r2SCAN with HSE06 band edges gives Ga on Ge's site in hexagonal-diamond Ge in P63/mmc (in the growth that favours it most) a ΔE$_{f}$(q = 0) with the Fermi energy at the VBM of -0.04 eV and a ΔE$_{f}$(q = -1) with the Fermi energy at the VBM of -0.02 eV. HSE06 gives interstitial Ba in Ba2HfO4 in I4/mmm (remark: further charges may be stable) a (2+/1+) CTL above the VBM of 4.46 eV, a (2+/1+) CTL below the CBM of 0.39 eV, a (1+/0) CTL above the VBM of 4.58 eV and a (1+/0) CTL below the CBM of 0.27 eV. HSE06 predicts that W$_{3}$TeO$_{12}$ (100) in P1, #1 (outermost layer 2 O, subsurface O and 2 W, from the bulk band edges) has an ionisation energy of 10.0 eV. r2SCAN with HSE06 band edges predicts that a Sn substitutional on As (Sn$_\text{As}$) in MgAs$_{4}$ in P4$_{1}$2$_{1}$2, #92 (on the 8b lattice site at 0.07, 0.68, 0.8) has a N$_{unpaired}$ (q = 0) of 1 and a N$_{unpaired}$ (q = -1) of 0.00. r2SCAN+rVV10 predicts that a neutral Te vacancy defect (v$_\text{Te}$) in ordered MgTe$_{0.25}$Se$_{0.5}$S$_{0.25}$ in P-4m2, #115 (Te-rich) has a formation energy without structural relaxation of 4.34 eV and a net moment change of 0.0 μ_B. r2SCAN predicts that ZnSrSi (10-11) in P6$_{3}$/mmc, #194 (outermost layer Sr, subsurface Zn and, on the other side, outermost layer Zn, subsurface Si) has an average surface energy of the two slab faces of 1.03 J m-2 and a half the trace of the mean surface stress tensor (tensile positive) of 0.2 N/m. HSE06 gives Mg on Cu's site in Y3CuGeSe7 in P63 a (1+/0) CTL above the VBM of 2.04 eV and a (1+/0) CTL below the CBM of 0.02 eV. r2SCAN with HSE06 band edges predicts that a Pm substitutional on Ag (Pm$_\text{Ag}$) in AlZnAgF$_{6}$ in P-31c, #163 (remark: further charges may be stable) has a N$_{unpaired}$ (excluding 4f, q = +2) of 0.00 and a N$_{unpaired}$ (excluding 4f, q = +1) of 1. r2SCAN gives ordered CuIn$_{0.5}$Al$_{0.5}$Se$_{1.5}$S$_{0.5}$ (010) in P1, #1 (outermost layer Cu, subsurface Se, from the bulk band edges) an ionisation energy of 5.2 eV. r2SCAN gives an O–P defect pair (O$_\text{i}$–P$_\text{Ge}$) in zinc-blende Si$_{0.5}$Ge$_{0.5}$ (ordered arrangement of the alloy atoms) a metastable (1+/0) CTL above the VBM of 0.82 eV and a metastable (0/1-) CTL above the VBM of 0.57 eV. r2SCAN predicts that SnFe$_{7}$N$_{2}$ (101) in P4/mmm, #123 (outermost layer FeN (out of Fe$_{2}$N), subsurface FeSn, Fe$_{2}$N and 2 Fe) has a work function of 4.4 eV. r2SCAN predicts that Sn$_{2}$Zn$_{2}$Ba (100) in P4/nmm, #129 (outermost layer Sn2Zn2Ba, subsurface Sn2Zn2Ba) has a work function of 3.5 eV.